{"formula": "Al3Sc", "sg": "Pm-3m, cubic", "case": "L12 structure, in uniaxial strain normal to (100), lateral lattice held", "xc": "r2SCAN", "remark": "past the first instability in r2SCAN", "d(Al–Al) (most elongated Al–Al bond, tensile strain ε = 15%) [Å]": 3.111, "d(Al–Al) (most elongated Al–Al bond, tensile strain ε = 18%) [Å]": 3.158, "d(Al–Al) (most elongated Al–Al bond, tensile strain ε = 21%) [Å]": 3.204, "d(Al–Al) (most elongated Al–Al bond, tensile strain ε = 24%) [Å]": 3.252, "d(Al–Al) (most elongated Al–Al bond, tensile strain ε = 27%) [Å]": 3.300, "d(Al–Al) (most elongated Al–Al bond, tensile strain ε = 30%) [Å]": 3.348}